Compound & Space group & Case & Theory & Remark & Result \\
\hline
CdHgMg2SSe3 & Cm & - & HSE & - & V/N 26.9 Å³/atom \\
SnSi3CGe3 & Pmm2 & neutral C vacancy, 32-atom cell, from the pure elements & HSE & doubtful: it includes the strain energy of another functional's geometry & defect formation energy 0.49 eV \\
PtPd₃Ni₄ & No. 139 & - & PET-OMat-S (machine-learned potential) & - & lowest zone-center optical phonon frequency (negative if imaginary) 94.90 1/cm \\
(010)-oriented SnGeSeTe surface & No. 9 & 8.4 Å thick film & GGA-PBEsol & - & calculated electronic band gap 0.53 eV \\
WTa₆ & No. 12 & - & PET-MAD-S 1.6 (machine-learned potential) & - & isotropic shear modulus μ (Hill approximation) 43.19 GPa; polycrystalline Young's modulus (Hill) 118.1 GPa; Γ-point frequency of the computational cell's topmost phonon branch 137.9 1/cm; Voigt-Reuss-Hill Poisson ratio ν_VRH 0.367; longitudinal wave velocity of the polycrystalline aggregate 3.479 km/s; polycrystalline shear wave velocity 1.595 km/s \\
Al₂Ga₄N₂P₃As & No. 1 & - & HSE & - & calculated electronic band gap 0.75 eV \\
InGa2AsSb2 & Cm & (010) surface, 4.3 Å film & GGA-PBEsol & - & ionisation energy 4.94 eV \\
D019 MoIr₃ & - & - & HSE & - & electronic DOS in a window of about ±0.4 eV centered on the Fermi energy 0.474 states/eV per atom \\